(112̄0) surface of α-AlF₃, reaction Al(PMe3)* + 3 F* → Al vacancy + AlF3(PMe3)(g) at a top Al atom (originally bonded to 5 F), surface unit cell of 1.39 nm² by rev-vdW-DF2//r2SCAN+rVV10 (remark: not checked against measurements) → energy change on desorption of the etch product 3.58 eV
amorphous HfO2 with 6.7 F per nm², reaction Hf(hfac)4* → Hf vacancy + Hf(hfac)4(g) at a top Hf atom (originally bonded to 5 F and 1 O), 1.19 nm² cell by rev-vdW-DF2//r2SCAN+rVV10 (remark: not checked against measurements; a state may be metastable; crowded by its periodic images; one patch of a glass that a learned potential made; the surface is metastable, as it has a lower form) → energy change on desorption of the etch product 1.77 eV
LiF (100), reaction Li(HCOO)* → Li vacancy + Li(HCOO)(g) at a top Li atom (originally bonded to 5 F), surface unit cell of 1.18 nm² by RPBE//r2SCAN+rVV10 (remark: not checked against measurements) → energy change on desorption of the etch product 2.05 eV
ZnF₂ (110), reaction Zn(NH3)* + 2 F* → Zn vacancy + ZnF2(NH3)(g) at a top Zn atom (originally bonded to 5 F), surface unit cell of 1.65 nm² by RPBE//r2SCAN+rVV10 (remark: not checked against measurements) → energy change on desorption of the etch product 2.13 eV
(0001) surface of fluorinated α-Al₂O₃, 15.3 F atoms/nm², reaction Al(NH3)2* + 3 F* → Al vacancy + AlF3(NH3)2(g) at a top Al atom (originally bonded to 3 O and 3 F), surface unit cell of 1.37 nm² by rev-vdW-DF2//r2SCAN+rVV10 (remark: not checked against measurements) → energy change on desorption of the etch product 1.95 eV
NiCl₂ (101̄4), reaction Ni(dmpe)* + 2 Cl* → Ni vacancy + NiCl2(dmpe)(g) (dmpe = 1,2-bis(dimethylphosphino)ethane) at a top Ni atom (originally bonded to 5 Cl), surface unit cell of 1.44 nm² by HSE06-D3(BJ)//r2SCAN+rVV10 (remark: not checked against measurements; another spin state is close in energy) → energy change on desorption of the etch product 3.31 eV
ZnO(101̄0) (wurtzite, P6_3mc, bare surface), reaction ZnCl2(THF)2* + 2 H* (on O) → Zn vacancy holding 2 H + ZnCl2(THF)2(g) at a top Zn atom (originally bonded to 3 O), surface unit cell of 1.34 nm² by HSE06-D3(BJ)//r2SCAN+rVV10 (remark: not checked against measurements; a state may be metastable) → energy change on desorption of the etch product 3.25 eV
β-ZrF₄(100) with one additional formula unit of ZrF₄, reaction Zr(OCH3)* + 3 F* → ZrF3(OCH3)(g) at the added Zr atom (originally bonded to 6 F), surface unit cell of 1.54 nm² by RPBE//r2SCAN+rVV10 (remark: not checked against measurements; a state may be metastable) → energy change on desorption of the etch product -0.27 eV
LaCl₃ (101̄0), reaction La(PMe3)* + 3 Cl* → La vacancy + LaCl3(PMe3)(g) at a top La atom (originally bonded to 8 Cl), surface unit cell of 1.96 nm² by RPBE//r2SCAN+rVV10 (remark: not checked against measurements) → energy change on desorption of the etch product 1.78 eV
HfF₄ (100), reaction Hf(NMe2)3* + F* → Hf vacancy + HfF(NMe2)3(g) at a top Hf atom (originally bonded to 6 F), surface unit cell of 1.52 nm² by ωB97M-V//r2SCAN+rVV10 (remark: not checked against measurements; a state may be metastable) → energy change on desorption of the etch product 3.47 eV
unmodified anatase TiO₂(101), reaction Ti(HCOO)4* + 4 H* (on O) → Ti vacancy holding 4 H + Ti(HCOO)4(g) at a top Ti atom (originally bonded to 5 O), surface unit cell of 1.55 nm² by RPBE//r2SCAN+rVV10 (remark: not checked against measurements; the last uptake includes an O atom's return to its site) → energy change on desorption of the etch product 1.06 eV
YF₃ (010), reaction Y(NMe2)2* + F* → Y vacancy + YF(NMe2)2(g) at a top Y atom (originally bonded to 8 F), surface unit cell of 1.66 nm² by rev-vdW-DF2//r2SCAN+rVV10 (remark: not checked against measurements; a state may be metastable) → energy change on desorption of the etch product 5.42 eV
fluorinated (1̄11) surface of monoclinic HfO₂ with 18.3 F atoms per nm², reaction HfCl3* + F* → Hf vacancy + HfFCl3(g) at a top Hf atom (originally bonded to already come out onto the surface, 6.3 Å from its site, and has 6 F), on a reconstructed surface, cell area 1.31 nm² by RPBE//r2SCAN+rVV10 (remark: not checked against measurements; the surface has many rebuilt forms, and lower ones may exist; the surface is metastable, as it has a lower form) → energy change on desorption of the etch product 0.71 eV
non-crystalline HfF₄, reaction Hf(OCH3)2* + 2 F* → Hf vacancy + HfF2(OCH3)2(g) at a top Hf atom (originally bonded to 6 F), surface unit cell of 1.39 nm² by ωB97M-V//r2SCAN+rVV10 (remark: not checked against measurements; one site of one small amorphous model) → energy change on desorption of the etch product 3.75 eV
β-Ga₂O₃ (010), clean surface, reaction Ga(OCH3)3* + 3 H* (on O) → Ga vacancy holding 3 H + Ga(OCH3)3(g) at a top Ga atom (originally bonded to 3 O), surface unit cell of 1.37 nm² by RPBE//r2SCAN+rVV10 (remark: not checked against measurements; the surface is metastable, as it has a lower form) → energy change on desorption of the etch product 1.90 eV
GaF3(01-12) with one added GaF3 unit, reaction GaCl* + 2 F* → GaF2Cl(g) at the added Ga atom (originally bonded to 6 F), 2.01 nm² cell by RPBE//r2SCAN+rVV10 (remark: not checked against measurements) → energy change on desorption of the etch product 0.88 eV
(100)-oriented δ-ZnCl₂ surface, reaction Zn(NMe2)2* → Zn vacancy + Zn(NMe2)2(g) at a top Zn atom (originally bonded to 4 Cl), surface unit cell of 1.82 nm² by r2SCAN+rVV10 (remark: not checked against measurements) → energy change on desorption of the etch product 3.64 eV
LaF₃ (0001), reaction La(hfac)3* → La vacancy + La(hfac)3(g) at a top La atom (originally bonded to 9 F), surface unit cell of 1.33 nm² by ωB97M-V//r2SCAN+rVV10 (remark: not checked against measurements; a state may be metastable; crowded by its periodic images) → energy change on desorption of the etch product 5.58 eV
non-crystalline HfOF₂, reaction Hf(hfac)4* → Hf vacancy + Hf(hfac)4(g) at a top Hf atom (originally bonded to 6 F), surface unit cell of 1.39 nm² by HSE06-D3(BJ)//r2SCAN+rVV10 (remark: not checked against measurements; a state may be metastable; crowded by its periodic images; one site of one small amorphous model) → energy change on desorption of the etch product 1.40 eV
Rh(111) with an adatom, reaction Rh(hfac)2* → Rh(hfac)2(g) at the added Rh atom (originally bonded to 3 Rh), 1.55 nm² cell by r2SCAN+rVV10 (remark: not checked against measurements; crowded by its periodic images; its electronic state is in doubt; r2SCAN+rVV10's magnetism here may be an artefact) → energy change on desorption of the etch product 5.20 eV
bare bixbyite Sc2O3(111), reaction Sc(acac)3* + 3 H* (on O) → Sc vacancy holding 3 H + Sc(acac)3(g) at a top Sc atom (originally bonded to 5 O), 1.67 nm² cell by rev-vdW-DF2//r2SCAN+rVV10 (remark: not checked against measurements; a state may be metastable; the last uptake includes an O atom's return to its site) → energy change on desorption of the etch product 2.84 eV